{"compound": "MgIn2GeN4", "space_group": "I-42m", "method": "GGA-PBEsol", "direction-averaged hole mass mh (harmonic mean) [m_0]": 0.271, "VRH shear modulus G [GPa]": 65.22, "modulus of elasticity (Hill average) [GPa]": 169.9, "C11 [GPa]": 202.9, "C12 [GPa]": 110.2}
{"compound": "NbVW", "space_group": "#164", "method": "HSE", "volume [A^3/atom]": 15.5}
{"compound": "hexagonal MnCoGe", "space_group": "#194", "method": "DFT-LDA", "net spin moment [Bohr magnetons per atom]": 0.99, "lab value": "saturation moment per atom = 0.9 μB (Ni2In type)"}
{"compound": "ordered LaW2Si0.5Ge1.5C", "space_group": "#107", "system": "-1.6% strain applied along the [110] axis", "method": "r²SCAN", "a-axis lattice constant [angstrom]": 5.960, "c [angstrom]": 11.27, "density [g/cm3]": 10.65, "mean nearest-neighbour (NN) spacing [angstrom]": 2.342, "shortest Si–X distance (X in the first shell) [angstrom]": 2.500, "longest Si bond length in the first coordination shell [angstrom]": 2.582}
{"compound": "Ti3MoSi2", "space_group": "#65", "method": "r²SCAN", "volume [A^3/atom]": 14.9}
{"compound": "Ba2CuNiO4", "space_group": "#12", "system": "-1% equibiaxial strain in (001)", "method": "GGA-PBEsol", "net spin moment [Bohr magnetons per atom]": 0.12}
{"compound": "Pb2TiSe2S2", "space_group": "Fmm2", "method": "HISS", "calculated bandgap [eV]": 2.28}
{"compound": "Be3PbS3Se", "space_group": "#156", "method": "GGA-PBEsol", "formation energy from the elements [eV atom⁻¹]": -0.72}